CuLu₂O₄ (I4/mmm) was studied in DFT-HSE06, where its clamped-ion dielectric permittivity ε(∞) equals 4.55, its n equals 2.13, its refractive index anisotropy (Δn) equals 0.278, its electronic zero-frequency reflectivity R(0) equals 0.131 and its electronic polarizability α_e equals 10.6 Å³ per formula unit. C₆H₆CaCl₂N₂O (Pc) was studied in r2SCAN and r2SCAN+rVV10, where its clamped-ion dielectric permittivity ε(∞) equals 2.65, its ionic dielectric constant equals 1.51, its n equals 1.63, its refractive index anisotropy (Δn) equals 0.207, its electronic zero-frequency reflectivity R(0) equals 0.057 and its electronic polarizability α_e equals 19.8 Å³ per formula unit. Within DFT-HSE06, Ta₂O₅ (tantalum(V) oxide) (C2) is found to have a clamped-ion dielectric permittivity ε(∞) of 5.06, a n of 2.25, a refractive index anisotropy (Δn) of 0.312, an electronic zero-frequency reflectivity R(0) of 0.148 and an electronic polarizability α_e of 10.8 Å³ per formula unit. In the lab, Ta2O5 (phase not stated) shows an electronic permittivity of 4.84 (refractive index squared) and a refractive index of 2.28 (at 400 nm). Ca₂Ta₂O₇ (calcium pyrotantalate) (Cmc2₁) was studied in DFT-HSE06, where its clamped-ion dielectric permittivity ε(∞) equals 3.92, its n equals 1.98, its refractive index anisotropy (Δn) equals 0.054, its electronic zero-frequency reflectivity R(0) equals 0.108 and its electronic polarizability α_e equals 17.0 Å³ per formula unit. Within DFT-HSE06, Mo₂FeKO₈ (C2/c) is found to have a clamped-ion dielectric permittivity ε(∞) of 3.32, a n of 1.82, a refractive index anisotropy (Δn) of 0.115, an electronic zero-frequency reflectivity R(0) of 0.085 and an electronic polarizability α_e of 20.7 Å³ per formula unit. Na2O2 (P-62m) was studied in DFT-HSE06, where its clamped-ion dielectric permittivity ε(∞) equals 2.29, its n equals 1.51, its refractive index anisotropy (Δn) equals 0.175, its electronic zero-frequency reflectivity R(0) equals 0.042 and its electronic polarizability α_e equals 3.48 Å³ per formula unit. ZnHgTe₂ (P4̄m2) was studied in DFT-HSE06, where its clamped-ion dielectric permittivity ε(∞) equals 9.16, its n equals 3.03, its refractive index anisotropy (Δn) equals 0.004, its electronic zero-frequency reflectivity R(0) equals 0.253 and its electronic polarizability α_e equals 21.8 Å³ per formula unit. Within DFT-HSE06, MnP₂O₆ (manganese(II) metaphosphate) (C2/c) is found to have a clamped-ion dielectric permittivity ε(∞) of 2.57, a n of 1.60, a refractive index anisotropy (Δn) of 0.020, an electronic zero-frequency reflectivity R(0) of 0.054 and an electronic polarizability α_e of 9.37 Å³ per formula unit. As measured, MnP2O6 (amorphous) has a refractive index of 1.577 (at 546.06 nm, melt-quenched glass). Au3TaTe4 (P-43m) was studied in r2SCAN and r2SCAN+rVV10, where its clamped-ion dielectric permittivity ε(∞) equals 9.64, its ionic dielectric constant equals 0.95, its n equals 3.10, its refractive index anisotropy (Δn) equals 0.000, its electronic zero-frequency reflectivity R(0) equals 0.263 and its electronic polarizability α_e equals 42.5 Å³ per formula unit. Within DFT-HSE06, half-Heusler RhTiSb is found to have a clamped-ion dielectric permittivity ε(∞) of 15.9, a n of 3.99, a refractive index anisotropy (Δn) of 0.000, an electronic zero-frequency reflectivity R(0) of 0.359 and an electronic polarizability α_e of 11.3 Å³ per formula unit. BiLaO₂Te (I4mm) was studied in DFT-HSE06, where its clamped-ion dielectric permittivity ε(∞) equals 8.60, its n equals 2.93, its refractive index anisotropy (Δn) equals 0.364, its electronic zero-frequency reflectivity R(0) equals 0.241 and its electronic polarizability α_e equals 18.3 Å³ per formula unit. ScBiCa₂O₆ (P2₁/c) was studied in DFT-r2SCAN, where its clamped-ion dielectric permittivity ε(∞) equals 4.44, its ionic dielectric constant equals 17.6, its n equals 2.11, its refractive index anisotropy (Δn) equals 0.023, its electronic zero-frequency reflectivity R(0) equals 0.127 and its electronic polarizability α_e equals 16.4 Å³ per formula unit. Ga₂GeO₅ (Pnnm) was studied in DFT-r2SCAN, where its clamped-ion dielectric permittivity ε(∞) equals 3.28, its ionic dielectric constant equals 5.44, its n equals 1.81, its refractive index anisotropy (Δn) equals 0.017, its electronic zero-frequency reflectivity R(0) equals 0.083 and its electronic polarizability α_e equals 10.1 Å³ per formula unit. Within DFT-r2SCAN, PdRb₂H₄ (P4₂/mnm) is found to have a clamped-ion dielectric permittivity ε(∞) of 2.70, an ionic dielectric constant of 2.79, a n of 1.64, a refractive index anisotropy (Δn) of 0.022, an electronic zero-frequency reflectivity R(0) of 0.059 and an electronic polarizability α_e of 12.7 Å³ per formula unit. Within DFT-r2SCAN, Dy2OS2 (P21/c) is found to have a clamped-ion dielectric permittivity ε(∞) of 5.82, an ionic dielectric constant of 10.6, a n of 2.41, a refractive index anisotropy (Δn) of 0.089, an electronic zero-frequency reflectivity R(0) of 0.171 and an electronic polarizability α_e of 14.1 Å³ per formula unit. Within r2SCAN+U and PBEsol+U, MgCo2F6 (R3) is found to have a clamped-ion dielectric permittivity ε(∞) of 2.39, an ionic dielectric constant of 2.92, a n of 1.55, a refractive index anisotropy (Δn) of 0.010, an electronic zero-frequency reflectivity R(0) of 0.046 and an electronic polarizability α_e of 8.30 Å³ per formula unit. CaPb2UO6 (P21/c) was studied in DFT-r2SCAN, where its clamped-ion dielectric permittivity ε(∞) equals 5.18, its ionic dielectric constant equals 32.5, its n equals 2.28, its refractive index anisotropy (Δn) equals 0.118, its electronic zero-frequency reflectivity R(0) equals 0.152 and its electronic polarizability α_e equals 21.9 Å³ per formula unit. Within DFT-HSE06, HfIn₃F₇ (Cm) is found to have a clamped-ion dielectric permittivity ε(∞) of 3.27, a n of 1.81, a refractive index anisotropy (Δn) of 0.170, an electronic zero-frequency reflectivity R(0) of 0.083 and an electronic polarizability α_e of 22.5 Å³ per formula unit. Within PBEsol+U, BaCu3O4 (Cmmm) is found to have a clamped-ion dielectric permittivity ε(∞) of 6.85, an ionic dielectric constant of 5.40, a n of 2.62, a refractive index anisotropy (Δn) of 1.127, an electronic zero-frequency reflectivity R(0) of 0.200 and an electronic polarizability α_e of 18.6 Å³ per formula unit. CsFe3(SeO3)2F6 (P-3m1) was studied in DFT-HSE06, where its clamped-ion dielectric permittivity ε(∞) equals 3.00, its n equals 1.73, its refractive index anisotropy (Δn) equals 0.225, its electronic zero-frequency reflectivity R(0) equals 0.072 and its electronic polarizability α_e equals 26.3 Å³ per formula unit. Within r2SCAN+U and HSE06, SrNi₂(PO₄)₂·2H₂O (C2/m) (remark: has imaginary modes) is found to have a clamped-ion dielectric permittivity ε(∞) of 2.93, a n of 1.71, a refractive index anisotropy (Δn) of 0.045, an electronic zero-frequency reflectivity R(0) of 0.069, an electronic polarizability α_e of 16.9 Å³ per formula unit and a highest infrared-active longitudinal optical mode frequency of 3714 cm-1. Within DFT-HSE06, β-SrGeP₂O₈ is found to have a clamped-ion dielectric permittivity ε(∞) of 2.73, a n of 1.65, a refractive index anisotropy (Δn) of 0.022, an electronic zero-frequency reflectivity R(0) of 0.060 and an electronic polarizability α_e of 12.8 Å³ per formula unit. Within DFT-r2SCAN, MgSrB₂O₅ (P2₁/c) is found to have a clamped-ion dielectric permittivity ε(∞) of 2.76, an ionic dielectric constant of 5.17, a n of 1.66, a refractive index anisotropy (Δn) of 0.080, an electronic zero-frequency reflectivity R(0) of 0.062 and an electronic polarizability α_e of 8.95 Å³ per formula unit. In2Sn3F8 (C2/c) was studied in r2SCAN and r2SCAN+rVV10, where its clamped-ion dielectric permittivity ε(∞) equals 3.32, its n equals 1.82, its refractive index anisotropy (Δn) equals 0.165, its electronic zero-frequency reflectivity R(0) equals 0.085, its electronic polarizability α_e equals 29.6 Å³ per formula unit and its highest infrared-active longitudinal optical mode frequency equals 479 cm-1. Within DFT-HSE06, Zr₄MgO₉ (C2/m) is found to have a clamped-ion dielectric permittivity ε(∞) of 4.19, a n of 2.05, a refractive index anisotropy (Δn) of 0.118, an electronic zero-frequency reflectivity R(0) of 0.118 and an electronic polarizability α_e of 20.3 Å³ per formula unit. Zn₂Cu₂Ca₃P₄ (P3̄m1) was studied in DFT-r2SCAN, where its clamped-ion dielectric permittivity ε(∞) equals 10.6, its ionic dielectric constant equals 7.42, its n equals 3.25, its refractive index anisotropy (Δn) equals 0.256, its electronic zero-frequency reflectivity R(0) equals 0.281 and its electronic polarizability α_e equals 37.2 Å³ per formula unit. chalcopyrite SnMgP₂ was studied in DFT-r2SCAN, where its clamped-ion dielectric permittivity ε(∞) equals 8.13, its ionic dielectric constant equals 2.53, its n equals 2.85, its refractive index anisotropy (Δn) equals 0.102, its electronic zero-frequency reflectivity R(0) equals 0.231 and its electronic polarizability α_e equals 16.8 Å³ per formula unit. CrTa₃P₆O₂₄ (R3) was studied in r2SCAN+U and HSE06, where its clamped-ion dielectric permittivity ε(∞) equals 2.96, its ionic dielectric constant equals 6.06, its n equals 1.72, its refractive index anisotropy (Δn) equals 0.025, its electronic zero-frequency reflectivity R(0) equals 0.070 and its electronic polarizability α_e equals 44.7 Å³ per formula unit. Within DFT-r2SCAN, Sr4Hf3O10 (Cmce) (remark: has imaginary modes) is found to have a clamped-ion dielectric permittivity ε(∞) of 3.94, a n of 1.99, a refractive index anisotropy (Δn) of 0.020, an electronic zero-frequency reflectivity R(0) of 0.109, an electronic polarizability α_e of 28.7 Å³ per formula unit and a highest infrared-active longitudinal optical mode frequency of 734 cm-1. YLaS₂F₂ (P4mm) was studied in DFT-HSE06, where its clamped-ion dielectric permittivity ε(∞) equals 5.03, its n equals 2.24, its refractive index anisotropy (Δn) equals 0.253, its electronic zero-frequency reflectivity R(0) equals 0.147 and its electronic polarizability α_e equals 14.5 Å³ per formula unit. Within DFT-HSE06, chalcopyrite magnesium silicon nitride is found to have a clamped-ion dielectric permittivity ε(∞) of 4.08, a n of 2.02, a refractive index anisotropy (Δn) of 0.060, an electronic zero-frequency reflectivity R(0) of 0.114 and an electronic polarizability α_e of 5.11 Å³ per formula unit. Within r2SCAN and r2SCAN+rVV10, Rb₂PtI₆ (rubidium hexaiodoplatinate) (Fm3̄m) (remark: has imaginary modes) is found to have a clamped-ion dielectric permittivity ε(∞) of 5.37, an ionic dielectric constant of 3.22, a n of 2.32, a refractive index anisotropy (Δn) of 0.000, an electronic zero-frequency reflectivity R(0) of 0.158 and an electronic polarizability α_e of 49.4 Å³ per formula unit.